## m-hafnia, (H_i–N_i) defect complex, net spin 1 μB at charge +1 and 0 μB at charge 0, in a metastable form at charge +1
DD-r²SCAN results
remark: one charge is never the lowest (negative U)
offset ΔQ of the potential energy curve minima for charge states +1 and 0: 4.41 amu^½ Å
largest atom displacement on changing charge state, +1/0: 0.48 Å

## beta-silicon nitride, V_Si defect, net spin 1 μB at charge -3 and 0 μB at charge -4
HSE06 hybrid DFT results
remark: an unsure charge correction
offset ΔQ of the potential energy curve minima for charge states -3 and -4: 1.25 amu^½ Å
largest atom displacement on changing charge state, -3/-4: 0.14 Å